Calculated properties

crystal; space group; method; result
CuGa2PdTi2; No. 187; r²SCAN; "Pd NQCC (absolute value) 121 MHz; highest ν_NQR(Pd) 36.3 MHz; copper electric field gradient (Vzz) 2.36 ×10²¹ V/m²; ηQ(Cu) 0.00; Cu NQCC (absolute value) 12.5 MHz; highest ν_NQR(Cu) 6.27 MHz"
BrI2Ru; No. 38; r2SCAN+rVV10; "Br NQCC (absolute value) 326 MHz; highest ν_NQR(Br) 163 MHz"
LiRuSn4; No. 140; r²SCAN; "Ru NQCC (absolute value) 20.1 MHz; highest ν_NQR(Ru) 6.03 MHz; tin electric field gradient (Vzz) -12.9 ×10²¹ V/m²; ηQ(Sn) 0.71"
Bi3Cs3NpSe8; No. 166; r2SCAN+rVV10; "Bi NQCC (absolute value) 85.6 MHz; highest ν_NQR(Bi) 14.1 MHz"
Cs2GeHg2I4; No. 139; r2SCAN+rVV10; "Ge NQCC (absolute value) 20.6 MHz; highest ν_NQR(Ge) 3.43 MHz; iodine electric field gradient (Vzz) 29.4 ×10²¹ V/m²; ηQ(I) 0.02; I NQCC (absolute value) 490 MHz; highest ν_NQR(I) 147 MHz"
B2STa3; No. 194; r²SCAN; "S NQCC (absolute value) 4.37 MHz; highest ν_NQR(S) 2.18 MHz"
AlPt4Si3Sr2; No. 115; r²SCAN; "Al NQCC (absolute value) 2.61 MHz; highest ν_NQR(Al) 0.784 MHz"
Sr(IO3)2·H2O; C2/c; r²SCAN; "H NQCC (absolute value) 0.257 MHz; highest ν_NQR(H) 0.200 MHz; iodine electric field gradient (Vzz) -54.4 ×10²¹ V/m²; ηQ(I) 0.11; I NQCC (absolute value) 904 MHz; highest ν_NQR(I) 271 MHz"
TlAgSO4; P63; r²SCAN; "S NQCC (absolute value) 0.915 MHz; highest ν_NQR(S) 0.458 MHz"
C6H10Ba2O12S2; No. 11; r2SCAN+rVV10; "S NQCC (absolute value) 3.89 MHz; highest ν_NQR(S) 2.00 MHz"
ordered Rb0.5Li0.5CdCl3; No. 15; r2SCAN+rVV10; "Li NQCC (absolute value) 0.046 MHz; highest ν_NQR(Li) 0.024 MHz; cadmium electric field gradient (Vzz) -6.10 ×10²¹ V/m²; ηQ(Cd) 0.98"
Ge3LaRh6Si; No. 187; r²SCAN; "Ge NQCC (absolute value) 37.5 MHz; highest ν_NQR(Ge) 6.21 MHz; silicon electric field gradient (Vzz) 0.69 ×10²¹ V/m²; ηQ(Si) 0.00"
BaCrF8Sr2; No. 2; r2SCAN+U; "Sr NQCC (absolute value) 23.9 MHz; highest ν_NQR(Sr) 3.90 MHz; chromium electric field gradient (Vzz) 1.82 ×10²¹ V/m²; ηQ(Cr) 0.43; Cr NQCC (absolute value) 6.60 MHz; highest ν_NQR(Cr) 3.40 MHz"
As3Cu12S16V; No. 161; r²SCAN; "As NQCC (absolute value) 26.8 MHz; highest ν_NQR(As) 13.4 MHz"
RuTa2Zr2; No. 139; r²SCAN; "Ta NQCC (absolute value) 1439 MHz; highest ν_NQR(Ta) 308 MHz; ruthenium electric field gradient (Vzz) -4.81 ×10²¹ V/m²; ηQ(Ru) 0.00; Ru NQCC (absolute value) 53.5 MHz; highest ν_NQR(Ru) 16.1 MHz"
GeHNi2Pu; No. 63; r²SCAN; "Ge NQCC (absolute value) 13.7 MHz; highest ν_NQR(Ge) 2.29 MHz; hydrogen electric field gradient (Vzz) 0.67 ×10²¹ V/m²; ηQ(H) 0.07; H NQCC (absolute value) 0.046 MHz; highest ν_NQR(H) 0.036 MHz"
P3-type NaS2V; -; r²SCAN; "V NQCC (absolute value) 7.36 MHz; highest ν_NQR(V) 1.50 MHz"
Be2CsF8Ti; No. 2; r2SCAN+U; "Be NQCC (absolute value) 0.503 MHz; highest ν_NQR(Be) 0.254 MHz; titanium electric field gradient (Vzz) 9.16 ×10²¹ V/m²; ηQ(Ti) 0.11; Ti NQCC (absolute value) 54.7 MHz; highest ν_NQR(Ti) 11.7 MHz"
NiScTeO6; P42nm; r2SCAN+U; "Sc NQCC (absolute value) 15.8 MHz; highest ν_NQR(Sc) 3.38 MHz; tellurium electric field gradient (Vzz) 7.25 ×10²¹ V/m²; ηQ(Te) 0.71"
AgBaGdPo3; No. 63; r2SCAN+rVV10; "Gd NQCC (absolute value) 95.1 MHz; highest ν_NQR(Gd) 52.3 MHz; silver electric field gradient (Vzz) 1.50 ×10²¹ V/m²; ηQ(Ag) 0.89"
Sc2Ni2Rh4B; I4/mmm; r²SCAN; "Ni NQCC (absolute value) 2.27 MHz; highest ν_NQR(Ni) 1.14 MHz; rhodium electric field gradient (Vzz) -5.91 ×10²¹ V/m²; ηQ(Rh) 0.51; boron electric field gradient (Vzz) 0.37 ×10²¹ V/m²; ηQ(B) 0.00"
GeInMg; No. 189; r²SCAN; "In NQCC (absolute value) 49.2 MHz; highest ν_NQR(In) 7.65 MHz"
Bi2CaF4S2; No. 139; r²SCAN; "Bi NQCC (absolute value) 63.2 MHz; highest ν_NQR(Bi) 10.5 MHz; sulfur electric field gradient (Vzz) -2.42 ×10²¹ V/m²; ηQ(S) 0.00; S NQCC (absolute value) 4.07 MHz; highest ν_NQR(S) 2.03 MHz"
Bi2CaSr2; No. 164; r2SCAN+rVV10; "Ca NQCC (absolute value) 1.21 MHz; highest ν_NQR(Ca) 0.259 MHz; bismuth electric field gradient (Vzz) -5.05 ×10²¹ V/m²; ηQ(Bi) 0.00; Bi NQCC (absolute value) 51.5 MHz; highest ν_NQR(Bi) 8.59 MHz"